Calculated properties

Compound & Space group & Case & Method & Result & observed \\
\hline
B1 MgSe & - & Ir$_{\mathrm{Mg}}$ center, 1 in 16 & HSE06 & theoretical width of the largest electronic gap close to E$_F$ 1.793 eV; theoretical E$_{gap}$ (HOMO-LUMO) 0.000 eV; net spin magnetisation per cell 1 Bohr magnetons; maximum atom-resolved spin moment 0.636 Bohr magnetons & undoped MgSe (zinc blende, F-43m): band gap 4.05 eV (300 K) \\
AgCrTiS$_4$ & No. 3 & - & HISS & theoretical width of the largest electronic gap close to E$_F$ 1.587 eV; theoretical E$_{gap}$ (HOMO-LUMO) 1.587 eV; maximum atom-resolved spin moment 2.969 Bohr magnetons & - \\